monoclinic ZrO2, hydrogen in an interstitial position, charge 0, spin 1/2, about C1 symmetry, nucleus: Zr with 7 O at 2.08 to 2.26 Å, 3.24 Å from the atom with the most spin by DD-PBE0 on HSE06 geometries (remark: hardly checked against measurements for such a metal; this charge is never the stable one; the orbital term is left out, and may be large; the isotropic part lacks core polarization) → anisotropic component (A∥ − A_iso)/2 of the ⁹¹Zr hyperfine tensor -5.95 MHz